gaseous TeBr2 (name: tellurium dibromide) was studied in ωB97M-V//ωB97X-D3(BJ), where its Te 5p character of the excess-electron orbital in the relaxed anion equals 82 %, its Br 4p character of the excess-electron orbital in the relaxed anion equals 18 % and its root-mean-square (RMS) radius of the orbital occupied by the extra electron in the geometry-optimized anion equals 1.9 Å.
gaseous Te(NH2)(NEtMe) (name: amido(ethylmethylamido)tellurium) was studied in ωB97M-V//ωB97X-D3(BJ), where its Te 5p character of the excess-electron orbital in the relaxed anion equals 50 %, its N 2p character of the excess-electron orbital in the relaxed anion equals 37 % and its root-mean-square (RMS) radius of the orbital occupied by the extra electron in the geometry-optimized anion equals 2.2 Å.
gaseous TeH(OEt) (name: ethoxohydridotellurium) was studied in ωB97M-V//ωB97X-D3(BJ), where its Te 5p character of the excess-electron orbital in the relaxed anion equals 66 %, its O 2p character of the excess-electron orbital in the relaxed anion equals 23 %, its fraction of the excess-electron orbital not spanned by the occupied free-atom shells at the anion equilibrium geometry equals 5 % and its root-mean-square (RMS) radius of the orbital occupied by the extra electron in the geometry-optimized anion equals 2.1 Å.
gaseous TeOCl2 (name: dichlorooxotellurium) was studied in ωB97M-V//ωB97X-D3(BJ), where its Te 5p character of the excess-electron orbital in the relaxed anion equals 58 %, its O 2p character of the excess-electron orbital in the relaxed anion equals 27 %, its Cl 3p character of the excess-electron orbital in the relaxed anion equals 13 % and its root-mean-square (RMS) radius of the orbital occupied by the extra electron in the geometry-optimized anion equals 1.9 Å.
gaseous Te(NCO)2 (name: bis(isocyanato)tellurium) was studied in ωB97M-V//ωB97X-D3(BJ), where its Te 5p character of the excess-electron orbital in the relaxed anion equals 82 %, its N 2p character of the excess-electron orbital in the relaxed anion equals 7 %, its O 2p character of the excess-electron orbital in the relaxed anion equals 6 % and its root-mean-square (RMS) radius of the orbital occupied by the extra electron in the geometry-optimized anion equals 2.1 Å.